## lithium barium magnesium silicide Li₂BaMg₂Si₂ (R3̄m)
DFT (PBEsol) results
ratio of the largest to the smallest principal resistivity: 1.07
e-ph-limited resistivity at 300 K, minimised over current direction: 63.83 μΩ-cm
ρ(300 K) for 8 nm × 8 nm wire: 162.9 μΩ-cm
weight resistivity due to phonon scattering (T = 300 K): 176.0 μΩ cm g/cm³

## titanium aluminum boride Ti₂AlB₂ (Cmmm)
PBEsol, Reuss's bound at 300 K results
Reuss-averaged bulk modulus at 300 K (PBEsol): 168 GPa

## potassium tantalum oxide KTa₂O₅ (Cmmm)
r²SCAN+rVV10 results
mass per unit volume: 8.10 g cm⁻³
energy relative to competing phases: 64 meV atom⁻¹
cohesive energy per atom: 6.90 eV per atom
DOS at EF: 0.17 per eV per atom

## Zn₂OF₂ (R3m)
rev-vdW-DF2 results
E_form: -1.9 eV per atom

## copper tin telluride Cu₂SnTe₃ (Imm2)
r²SCAN+rVV10 results
mean atomic volume: 28 A^3/atom

## terbium cobalt boride TbCo₂B₂ (I4/mmm)
r2SCAN meta-GGA results
E_form: -0.5 eV per atom

## mercury gallium aluminum selenide HgGaAlSe₄ (I4̄)
G0W0 from r²SCAN results
minimum direct band gap Eg (G0W0 on r2SCAN): 2.33 eV
energy of the minimum direct gap above Eg in r²SCAN-based G₀W₀: 0.00 eV

## Th₃Bi₄ intermetallic (I4̄3d)
r2SCAN meta-GGA results
magnetic moment: 0.0 μB/atom

## magnesium hafnium nitride MgHfN₂ (I4₁/amd)
HSE06 hybrid DFT results
theoretical minimum direct energy gap: 1.76 eV

## CsGeAs₃O₆ (R3m)
r²SCAN, averaged at 300 K results
direction-averaged hole mass: 10.71 m0

## MoTc2Si (Fm-3m)
DFT (PBEsol) results
ρ(300 K) for 8 nm × 8 nm wire: 43.6 μΩ-cm

## Ba₂LuSbO₆ (Fm3̄m), carriers: electrons
a calculation of masses (PBEsol's bands fitted to HSE06's, without spin-orbit coupling) results
HSE06 minimum direct CB1–CB2 splitting near the CBM: 0.84 eV

## Cs2K8U5O20 (C2/m)
r2SCAN meta-GGA results
theoretical bandgap energy: 2.2 eV

## indium titanium tantalum oxide InTiTaO₆ (Pc)
HSE06 hybrid DFT results
theoretical bandgap energy: 4.2 eV

## KBF₄ (potassium tetrafluoroborate) (F4̄3m)
HSE06 hybrid DFT results
theoretical bandgap energy: 9.4 eV

## Pd5CdAs (P4/mmm)
r²SCAN+rVV10 results
E_form: -0.4 eV per atom